| Formula | Space group | Case | Theory | Mean distance to the nearest neighbour [Å] | Distance between the film's outermost nuclei [Å] | Shortest distance between two atoms [Å] |
|---|---|---|---|---|---|---|
| ordered Mg₀.₅Cd₀.₅Te (112̄0) surface | P3m1 | thickness t = 4.6 Å | GGA-PBE | 2.762 | 2.841 | 2.747 |